Compound, Symmetry, Theory, Atomic volume [Å3/atom]
Hf2Mo2C3N, "Pmmm, #47", DFT-PBEsol, 11.1
YTi2AlC, P4/mmm, PET-OMAD-S (machine-learned potential), 16.8
ZrWSn2S8, "C2/m, #12", DFT-PBEsol, 22.7
chalcopyrite copper gallium telluride, -, PET-OMAD-S (machine-learned potential), 26.9